Simulation summary

Compound  System  Method  Quadrupole coupling constant (QCC) eQV_zz/h for sulfur-33 [MHz]  N↑ − N↓ in the atom's Voronoi cell [electrons]
cubic diamond (carbon)  S–C complex (S$_{C}$–C$_{i}$), charge +1, spin 1/2, about C1 symmetry, nucleus: S with 5 C at 1.65 to 1.78 Å, part of the defect, 2.79 Å from the atom with the most spin  DD-PBE0 on HSE06 geometries  6.09  0.013